Calculated properties

When Sr2CuSb2O8 (C2/m, monoclinic) (in the Sr2CuP2O8 lattice) is calculated with DFT-LDA, the magnetic moment is 0.02 Bohr magnetons per atom.

When TaPCl (Cm, monoclinic) (biaxially strained by +2% in the (001) plane) is calculated with rev-vdW-DF2, the electronic DOS in a window of about ±0.2 eV centered on the Fermi energy is 0.347 states/eV per atom, the E(ε) − E(0) is 6.388 meV atom⁻¹ and the mean in-plane stress σ∥ (positive = tensile) is 2.871 GPa.

We ran MS-PBEl on NiRhAl2 (Imm2) and found that its volume per atom is 13.2 Å3/atom.

We ran r²SCAN+SOC on Sc2Nb2Fe2SiGe3 (Cm, monoclinic) ((100)-plane biaxial strain: +1.5%, cell clamped out of plane) and found that its electronic DOS in a window of about ±0.2 eV centered on the Fermi energy is 0.654 states/eV per atom.